the [LaBr(H₂O)₇]²⁺ complex in water (square antiprismatic, singlet) was studied in B3LYP-D4/C-PCM with 12 explicit outer waters (remark: a species often fell apart among outer waters), where its mean bond length from La to Br equals 3.310 Å, its mean bond length from La to water equals 2.624 Å, its number of hydrogen bonds donated to the outer waters equals 11 and its number of hydrogen bonds accepted from the outer waters equals 5.